First-principles data

the reaction Ru(cymene)(tmm)* + O* → Ru(cyclo[C(CH(CH3)2)CHCHC(CH2)CHCH])(tmm)* + OH* on Ru(0001) precovered with 7.5 O per nm² (1.59 nm² cell, cymene: p-cymene, tmm: trimethylenemethane) was studied in harmonic transition-state theory on rev-vdW-DF2 (remark: this method missed its lab check on clean surfaces' barriers; may be too fast, as any rise to the separated fragments isn't counted), where its base-10 logarithm of the per-site forward rate constant in s⁻¹ at 200 °C and unit coverages equals -3.1, its base-10 logarithm of the per-site forward rate constant in s⁻¹ at 300 °C and unit coverages equals -0.5 and its base-10 logarithm of the per-site forward rate constant in s⁻¹ at 400 °C and unit coverages equals 1.3.